Simulation summary

formula; symmetry; experimental value; theory; remark; net spin moment [μ_B/atom]
Sc3Si5; P-62m; -; r²SCAN; -; 0.0
ZnScON; P3m1; -; HSE06+D3; -; 0.0
fluorite-type SnO₂; -; -; GGA-PBE; -; 0.0
tetragonal Th₂Ru₂In; P4/mbm, #127; -; GGA-PBE; -; 0.0
cubic ZrIrCuSn; F4̄3m, #216; -; r²SCANh; -; 0.0
VRhSb; Pnma; -; r²SCAN; -; 0.0
tetragonal Cs₂PdBr₄; P4₂/mnm, #136; -; r²SCAN+rVV10; -; 0.0
calcite-type AlBO₃; -; -; r²SCAN+rVV10; -; 0.0
BCT-ZnO; -; "ZnO (P63mc): saturation moment per atom = 0.0045 μB (298 K, defect-induced, 480 nm sputtered oxygen-tuned film; thicker films diamagnetic, SQUID magnetometry)"; HSE; -; 0.0
trigonal K₂Si₄O₉; P3̄, #147; -; r²SCAN+rVV10; -; 0.0
LiPN2; Pna21; -; r²SCAN; -; 0.0
cubic Li₂ZnSb; F4̄3m, #216; -; r²SCAN; -; 0.0
orthorhombic Zr₂TaNb; Immm, #71; -; r²SCAN+rVV10; -; 0.0
cubic NbRh₃B; Pm3̄m, #221; -; r²SCAN; the magnetic order is undecided; 0.2
rhombohedral ScAs₂Te₂; R3̄m, #166; -; r²SCAN+rVV10; -; 0.0
hexagonal LaThAl₄; P6/mmm, #191; -; r²SCAN; -; 0.0
cubic Ca₂₆HgS₂₇; Fm3̄m, #225; -; r²SCAN; -; 0.0
orthorhombic CsCu₂Br₃; Cmcm, #63; -; r²SCAN+rVV10; -; 0.0
cubic NiPdAl₂; Fm3̄m, #225; -; GGA-PBE; -; 0.0
orthorhombic CaCuOCl; Cmcm, #63; -; r²SCAN; -; 0.0
triclinic Pd₂Au₂ZnGa₃; P1, #1; -; r²SCAN; -; 0.0
rhombohedral ThPI; R3̄m, #166; -; rev-vdW-DF2; -; 0.0
AcZrN2; P4/nmm; -; r²SCAN; -; 0.0
RbPbBiF6; I4mm; -; r²SCAN; -; 0.0
orthorhombic AgSe₃I; Pmna, #53; -; r²SCAN+rVV10; -; 0.0
monoclinic Zr₃Mo₇S₁₈; Cm, #8; -; r²SCAN; -; 0.0
monoclinic KBICl₃; Cm, #8; -; r²SCAN+rVV10; -; 0.0
orthorhombic MgInAlO₄; Imma, #74; -; r²SCAN+rVV10; -; 0.0
tetragonal MgGa; I4₁/a, #88; -; r²SCAN; -; 0.0
GaAl; P3m1; -; r²SCAN; -; 0.0
trigonal Ba₂RhTaO₆; P3̄m1, #164; -; r²SCAN; -; 0.0
trigonal NaGeSiH; P3m1, #156; -; r²SCAN; -; 0.0